At the r2SCAN+rVV10 level, monoclinic Br1 I1 K1 (C2/m) shows a NN I–I separation of 2.78 Å, a shortest I–Br bond length of 3.18 Å and a shortest K–Br bond length of 3.24 Å.

At the r2SCAN+rVV10 level, tetragonal Sr8BiSb5 (strontium bismuth antimonide) (I-4) shows a shortest Sr–Sb bond length of 3.32 Å and a shortest Sr–Bi bond length of 3.38 Å.

At the DFT (r2SCAN) level, tetragonal Ta3WMn2 intermetallic (P4/mmm) shows a shortest Ta–Mn bond length of 2.66 Å and a shortest Ta–W bond length of 2.76 Å.

At the DFT (r2SCAN) level, Y3Al (Pm-3m) shows a shortest Y–Al bond length of 3.39 Å and a NN Y–Y separation of 3.39 Å.

At the r2SCAN+rVV10 level, monoclinic C6H8N2O4S (P2_1/m) shows a shortest H–N bond length of 1.03 Å, a shortest H–O bond length of 1.03 Å, a shortest C–H bond length of 1.07 Å, a shortest C–O bond length of 1.22 Å, a shortest C–N bond length of 1.31 Å and a shortest C–S bond length of 1.73 Å.

According to DFT (r2SCAN), rock-salt ScO has a shortest Sc–O bond length of 2.22 Å.

According to DFT (r2SCAN), rhombohedral ordered AgIn0.5Ga0.5 (R3m) has a shortest Ag–Ga bond length of 2.78 Å and a shortest Ag–In bond length of 2.99 Å.

According to r2SCAN+rVV10, K2CdPo2 (Ibam) has a shortest Cd–Po bond length of 2.94 Å and a shortest K–Po bond length of 3.57 Å.